Computed values

We ran r²SCAN+rVV10 on Cs3La2CeS6 (space group C2/m) and found that its conduction-band effective mass is 0.63 mₑ.
We ran r²SCAN+U+rVV10 on TlSr2MnCl8 (space group P2/m) and found that its conduction-band effective mass is 22.00 mₑ.